compound	symmetry	system	functional	remark	result
MgZr2O5	Cmcm	-	r2SCAN	-	electronic permittivity 3.72; ionic permittivity 9.48; refractive index 1.93; birefringence 0.075; reflectance below the gap 0.101; electronic polarisability 12.3 Å³ per formula unit
Ba₂CuO₆Sb	I4/mmm	-	HSE06	-	electronic permittivity 6.39; refractive index 2.53; birefringence 0.595; reflectance below the gap 0.188; electronic polarisability 20.9 Å³ per formula unit
strontium indium aluminum sulfide (SrInAlS₄)	Cmcm	-	r²SCAN and r²SCAN+rVV10	-	highest polar longitudinal frequency 496 cm-1
zirconium aluminum carbide (Zr₃Al₃C₅)	P6₃/mmc	-	r2SCAN	has imaginary modes; without LO-TO splitting	highest zone-center phonon frequency 790 cm⁻¹
tantalum nickel phosphide (TaNiP)	Pnma	-	r²SCAN + SOC	The undoped crystal's own electrons and holes change the coefficient by 10 μV/K or more up to 10²¹ per cm³ at 300 K, up to 10²¹ at 600 K and up to 10²¹ at 900 K, and the second set's often at heavier doping and lower temperature too. Those values hang on the overlap, and on giving electrons and holes the same relaxation time. r2SCAN can close a real gap. HSE06 gives these bands no gap	undoped Seebeck coefficient with scattering by density of states (300 K) -14 μV/K; undoped Seebeck coefficient with scattering by density of states (600 K) -15 μV/K; undoped Seebeck coefficient with scattering by density of states (900 K) -11 μV/K
Ag2MgTiSe4	I-4	electrons	r²SCAN + SOC	The undoped crystal's own electrons and holes change the coefficient by 10 μV/K or more up to 10¹⁸ per cm³ at 900 K, and the second set's often at heavier doping and lower temperature too. Those values hang on the gap, and on giving electrons and holes the same relaxation time. r2SCAN usually makes a gap too narrow. HSE06 gives these bands a gap of 2.02 eV	highest power factor over relaxation time (300 K) 12 ×10¹⁰ W/(m K² s); highest power factor over relaxation time (600 K) 24 ×10¹⁰ W/(m K² s); highest power factor over relaxation time (900 K) 32 ×10¹⁰ W/(m K² s)
silver manganese fluoride (AgMnF₄)	P2₁/c	-	r²SCAN+U	-	rms displacement at 298 K (F, a) 0.135 Å; rms displacement at 298 K (F, b) 0.133 Å; rms displacement at 298 K (F, c) 0.132 Å
Ho-Ni-Pb compound Ho₂Ni₂Pb	Cmmm	-	r2SCAN	-	resistivity at 300 K 24 μΩ cm
CdGeO₃ perovskite	Pnma	at T = 600 K	r2SCAN	-	frequency below which heat is carried in 100 nm grains (50%) 77 cm-1; frequency below which heat is carried in 100 nm grains (90%) 357 cm-1
Fe₂MgO₆S₂Sr₄	P-4m2	-	r2SCAN	-	isochoric specific heat at 298 K 0.494 J/(g K)
Br₇STa₃	Cm	negative charge carriers (e⁻)	HSE06 + SOC	-	Seebeck coefficient at 300 K (doping 1e+18 per cm³) -664 μV/K; Seebeck coefficient at 300 K (doping 1e+19 per cm³) -466 μV/K; Seebeck coefficient at 300 K (doping 1e+20 per cm³) -275 μV/K; Seebeck coefficient at 300 K (doping 1e+21 per cm³) -110 μV/K
orthorhombic Li₄S₄Sn	-	holes in the valence band	r²SCAN + SOC	-	Seebeck coefficient at 300 K (doping 1e+18 per cm³) 542 μV/K; Seebeck coefficient at 300 K (doping 1e+19 per cm³) 347 μV/K; Seebeck coefficient at 300 K (doping 1e+20 per cm³) 178 μV/K; Seebeck coefficient at 300 K (doping 1e+21 per cm³) 76 μV/K
β-Ge₃N₄	-	-	r2SCAN	-	highest polar longitudinal frequency 931 cm-1
hafnium zirconium oxide (HfZrO₄)	P2₁	-	r2SCAN	-	band edge's slope at 300 K (valence edge at a fixed lattice) 0.37 meV/K; band edge's zero point shift (valence edge at a fixed lattice) 259 meV; band edge's shift at 300 K (valence edge at a fixed lattice) 316 meV
CdCu₂GeSe₂Te₂	C2	-	r²SCAN+rVV10	-	mean phonon frequency 133 cm-1; Debye temperature of the mean phonon frequency 256 K; widest phonon gap 23 cm-1; zero point energy 24.8 meV/atom; isochoric specific heat at 298 K 0.264 J/(g K)
tungsten molybdenum selenide (WMoSe₄)	P-6m2	-	r²SCAN+rVV10	-	mean on site force constant (W) 374 N/m; mean on site force constant (Mo) 356 N/m; mean on site force constant (Se) 197 N/m
spinel MgSc₂Te₄	-	-	HSE06	-	electronic permittivity 7.60; refractive index 2.76; birefringence 0.000; reflectance below the gap 0.219; electronic polarisability 35.9 Å³ per formula unit
potassium zinc telluride (K₂ZnTe₂)	Ibam	-	r²SCAN+rVV10	without LO-TO splitting	highest zone-center phonon frequency 190 cm⁻¹
gold indium sulfide (AuInS)	P2₁/c	-	r2SCAN	-	highest polar longitudinal frequency 306 cm-1
bismuth indium telluride (Bi₂In₂Te₅)	P-3m1	-	r²SCAN+rVV10	without LO-TO splitting	highest zone-center phonon frequency 149 cm⁻¹
BaSc2(P2O7)2	P-1	-	r2SCAN	without LO-TO splitting	highest zone-center phonon frequency 1219 cm⁻¹
sillimanite (Al2SiO5)	Pnma	holes	HSE06 + SOC	-	Seebeck coefficient at 600 K (doping 1e+18 per cm³) 803 μV/K; Seebeck coefficient at 600 K (doping 1e+19 per cm³) 605 μV/K; Seebeck coefficient at 600 K (doping 1e+20 per cm³) 407 μV/K; Seebeck coefficient at 600 K (doping 1e+21 per cm³) 213 μV/K
Gd2NBr3	P-1	-	r²SCAN+rVV10	without LO-TO splitting	highest zone-center phonon frequency 645 cm⁻¹
cesium cobalt fluoride (CsCoF₃)	C2/m	at T = 300 K	r²SCAN+U	-	frequency below which heat is carried in 100 nm grains (50%) 46 cm-1; frequency below which heat is carried in 100 nm grains (90%) 197 cm-1